Simulation summary

cleavage of CH₄* into CH₃* and H* on CoSi(100) with Co/Si termination and 6.8 preadsorbed CH₃ per nm², slab cell with a surface area of 1.17 nm² by harmonic transition-state theory on RPBE//rev-vdW-DF2 → log10 of the reaction probability per collision from the gas (300 °C, if the layer doesn't block it) -16.2
the reaction Si3H8* → SiH3SiH2* + SiH3* on Si-terminated MnP-type RhSi(011) (axes b < a < c) precovered with 4.4 PF3 per nm², 1.58 nm² cell by harmonic transition-state theory on RPBE//rev-vdW-DF2 (remark: only an estimate, as no saddle converged) → log10 of the reaction probability per collision from the gas (300 °C, if the layer doesn't block it) -19.9
Ru(CH₂CHCHCH₂)(CO)₃* dissociation into Ru(CH₂CHCHCH₂)(CO)₂* and CO* on Ru(0001) with 1.9 preadsorbed CH₂CHCHCH₂ per nm², slab cell with a surface area of 1.59 nm² by harmonic transition-state theory on optB88-vdW//rev-vdW-DF2 (remark: the same calculation in rev-vdW-DF2 missed its lab check on clean surfaces' barriers; may be too fast, as any rise to the separated fragments isn't counted) → log10 of the reaction probability per collision from the gas (300 °C, if the layer doesn't block it) 0.0
NH₃* → NH₂* + H* on Rh(111) precovered with 11.9 F/nm², slab cell with a surface area of 1.01 nm² by harmonic transition-state theory on rev-vdW-DF2 (remark: this method missed its lab check on clean surfaces' barriers; any barrier to entering the layer is left out) → log10 of the reaction probability per collision from the gas (300 °C, if the layer doesn't block it) -5.9